- orthorhombic OsIrBaO6 (Imma): r2SCAN abs(m_spin) on Ir (SOC) 0.06 μB, abs(m_spin) on Os (SOC) 0.56 μB
- monoclinic Sn2PtCa8 (C2/m): r2SCAN average Bader charge of Ca 1.20 e, average Bader charge of Pt -4.01 e, average Bader charge of Sn -2.79 e
- monoclinic MgAgF4 (P2_1/c): r2SCAN modulus of elasticity in shear 28.6 GPa, Young's modulus 77.3 GPa, ν 0.35, volumetric mass density 4.61 g cm⁻³, K 81.7 GPa, A^U 3.1
- trigonal BiCl3 (P-31m): r2SCAN+rVV10 average Bader charge of Bi 1.75 e, average Bader charge of Cl -0.58 e
- orthorhombic In2YLa3 (Pmc2_1): r2SCAN ε′(633 nm) -5.2, Im(ε) at 633 nm 22
- ZrFeSn (P-62m): r2SCAN max. atomic-sphere spin moment ms 2.31 μB
- triclinic Cs2(C6HO4Cl2)2(C6H2O4Cl2)·6H2O (P-1): r2SCAN+rVV10 modulus of elasticity in shear 10.4 GPa, Young's modulus 26.8 GPa, ν 0.29, volumetric mass density 2.37 g cm⁻³, K 20.3 GPa, A^U 2.2
- orthorhombic Cu5SrAs2 (Immm): r2SCAN dNN(Cu–As) 2.35 Å, nearest-neighbour Cu–Cu distance 2.39 Å, dNN(Sr–As) 3.09 Å